Computed values

Formula & Functional & Remark & out-of-plane migration barrier through the layer, starting at the deepest site [eV] \\
\hline
Zr single atom on defective free-standing 1H-MoTe2 monolayer with one missing Mo atom & rev-vdW-DF2 on r2SCAN+rVV10 geometries & not checked against measurements; leaving the opening costs more & 6.45 \\
one V atom on a free-standing octahedral (1T) TiS2 monolayer missing one S atom from the upper face and a nearest S atom from the lower face & HSE06+rVV10 on r2SCAN+rVV10 geometries & not checked against measurements; the empty opening is metastable; assumes that the spin changes freely; a lower state that displaces an atom of the sheet isn't counted & 1.17 \\